Calculations on cubic CoMgAl<sub>4</sub>O<sub>8</sub> in F-43m, No. 216 with AM05 yield a harmonic average of the effective mass of holes over crystal directions of 3.917 mₑ and a largest local magnetic moment (spin contribution) of 2.521 μ_B. Calculations on Pb2HfZrO6 in P4/mmm with PBE (remark: doubtful) yield a harmonic average of the effective mass of holes over crystal directions of 1.633 mₑ. Calculations on hexagonal lanthanum oxysulfide (-1.2% biaxial strain parallel to (10-10)) with PBE yield a harmonic average of the effective mass of holes over crystal directions of 1.600 mₑ, a total energy per atom referenced to zero strain of 3.084 meV/atom and an avg. in-plane stress (+ = tension) of -2.069 GPa. Calculations on rhombohedral Zn<sub>5</sub>S<sub>3</sub>Se<sub>2</sub> in R3m, No. 160 (under 1 GPa) with PBEsol yield a harmonic average of the effective mass of holes over crystal directions of 0.329 mₑ. Calculations on CaCl2-type calcium bromide in Pnnm, No. 58 with GLLB-SC yield a harmonic average of the effective mass of holes over crystal directions of 1.035 mₑ. Calculations on trigonal Sc<sub>5</sub>AlN<sub>6</sub> in P31m, No. 157 with WC yield a harmonic average of the effective mass of holes over crystal directions of 0.370 mₑ. Calculations on orthorhombic CaMg<sub>3</sub>H<sub>8</sub> in Immm, No. 71 (under 6 GPa) with PBEsol yield a harmonic average of the effective mass of holes over crystal directions of 0.753 mₑ. With PBE+D3(BJ), we obtain for PbZrN2 in P3m1 a harmonic average of the effective mass of holes over crystal directions of 0.718 mₑ. Calculations on rhombohedral SnSi<sub>6</sub>C<sub>7</sub> in R3m, No. 160 (-1% biaxial strain parallel to (0001)) with GFN1-xTB (tight binding) yield a harmonic average of the effective mass of holes over crystal directions of 1.340 mₑ. With BLYP, we obtain for trigonal Na<sub>2</sub>PdC<sub>2</sub> in P-3m1, No. 164 (under 10 GPa) a harmonic average of the effective mass of holes over crystal directions of 1.771 mₑ. With r²SCAN, we obtain for orthorhombic potassium zirconate in Pnma, No. 62 a harmonic average of the effective mass of holes over crystal directions of 2.415 mₑ. With GLLB-SC, we obtain for tetragonal GeSi<sub>2</sub> in I-4m2, No. 119 (+1% [001] uniaxial strain) a harmonic average of the effective mass of holes over crystal directions of 0.181 mₑ. With PBE+D3(BJ), we obtain for BPO4 in I222 (remark: doubtful) a harmonic average of the effective mass of holes over crystal directions of 3.506 mₑ. Calculations on tetragonal Sr<sub>2</sub>ZrHfO<sub>6</sub> in P4/mcc, No. 124 with PW91 (remark: doubtful) yield a harmonic average of the effective mass of holes over crystal directions of 2.708 mₑ. Calculations on LaLuAl2O6 in P-3m1 with PBEsol yield a harmonic average of the effective mass of holes over crystal directions of 1.963 mₑ, a VRH shear modulus G of 66.98 GPa, a VRH-averaged elastic modulus E of 177.8 GPa, a second-order elastic constant C<sub>11</sub> of 218.3 GPa and a second-order elastic constant C<sub>12</sub> of 127.5 GPa. Calculations on Ga6PAs5 in P3m1 with revPBE+D3 yield a harmonic average of the effective mass of holes over crystal directions of 0.117 mₑ. Calculations on alpha-sodium cobalt oxide (+3% [1-100] uniaxial strain) with TASK (remark: doubtful: the result may have an error that comes from the set-up or the analysis) yield a harmonic average of the effective mass of holes over crystal directions of 4.516 mₑ. Calculations on tetragonal cobalt metaphosphate in P4<sub>2</sub>/mnm, No. 136 with PBE+U (remark: doubtful) yield a harmonic average of the effective mass of holes over crystal directions of 1.211 mₑ. With PBEsol, we obtain for trigonal strontium hafnium sulfide in P3m1, No. 156 a harmonic average of the effective mass of holes over crystal directions of 0.635 mₑ, a VRH shear modulus G of 23.99 GPa, a VRH-averaged elastic modulus E of 64.61 GPa, a second-order elastic constant C<sub>11</sub> of 114.2 GPa and a second-order elastic constant C<sub>12</sub> of 78.74 GPa. With PBE, we obtain for tetragonal HfZrTiSiO<sub>8</sub> in I-4m2, No. 119 (+1% biaxial strain parallel to (110)) a harmonic average of the effective mass of holes over crystal directions of 4.265 mₑ, a total energy per atom referenced to zero strain of 1.931 meV/atom and an avg. in-plane stress (+ = tension) of 2.806 GPa. With GLLB-SC, we obtain for tetragonal GeSi<sub>9</sub> in I-4, No. 82 a harmonic average of the effective mass of holes over crystal directions of 0.228 mₑ. Calculations on monoclinic WMoS<sub>2</sub>Se<sub>2</sub> in Pm, No. 6 (+2% biaxial strain parallel to (001)) with rev-vdW-DF2 yield a harmonic average of the effective mass of holes over crystal directions of 0.688 mₑ. With PBEsol, we obtain for GaAlP2 in Cm (+1.2% uniaxial strain along [010]) a harmonic average of the effective mass of holes over crystal directions of 0.349 mₑ, a total energy per atom referenced to zero strain of 1.160 meV/atom and an axial stress under uniaxial loading (tensile positive) of 1.525 GPa. Calculations on h-boron nitride in P6<sub>3</sub>/mmc, No. 194 (+1.5% biaxial strain parallel to (0001)) with SCAN (remark: doubtful) yield a harmonic average of the effective mass of holes over crystal directions of 0.984 mₑ.